Simulation summary

HfZr2VO8 [Amm2, no. 38] by DFT (PBEsol) -> volume per atom 10.6 Å3/atom
ScInAl2O6 [P-3m1, no. 164] by r2SCAN meta-GGA -> conduction-band effective mass 0.46 m_e
CdPTe3 [C2/m, no. 12], biaxial ε∥ = +3.6%, (001) plane by PBE+D3(BJ) -> calculated energy band gap 0.26 eV
LaYAl2O6 [I-42m, no. 121], uniaxial strain ∥ [001]: -4.5%, transverse dimensions constant by DFT (PBEsol) -> calculated energy band gap 3.85 eV
Na2MoO4 [Cmcm, no. 63] by PET-OMat-S (machine-learned potential) -> min. optical phonon freq. at Γ (imag. as negative) 40.82 cm-1
Ta2O5 [P21/m, no. 11] by CHGNet 0.3.0+D3(BJ) (machine-learned potential) -> min. optical phonon freq. at Γ (imag. as negative) 69.46 cm-1
ordered LiCl0.25I0.75 [Cm, no. 8], under 0.5 GPa pressure by HSE06@PBE -> calculated energy band gap 5.16 eV
Nd2Ni3Si2 [P21/c, no. 14] by DFT (PBE) -> volume per atom 18.0 Å3/atom
Ga3P2N [Cc, no. 9], uniaxial strain ∥ [010]: -2.4%, transverse dimensions constant by DFT (PBE) -> strain energy per atom 6.333 meV/atom, stress along the uniaxial loading direction (positive for tension) -4.884 GPa
AgYSTe [R3m] by SCAN -> harmonic mean of the directional hole effective masses 0.262 m_e
LaLuAl2O6 [P4/mmm, no. 123] by MACE-MPA-0 (machine-learned potential) -> G_VRH 123.1 GPa, Hill Young's modulus EH 304.9 GPa, C11 329.8 GPa, C12 133.5 GPa, C13 119.0 GPa, C33 347.2 GPa
MoVSe4 [P-6m2, no. 187] by PBE+D3(BJ) -> volume per atom 19.5 Å3/atom